cubic K₂TiRuF₆ (Fm-3m, no. 225); r²SCAN+D3(BJ)-ATM (remark: doubtful); maximum local spin moment 2.460 μ_B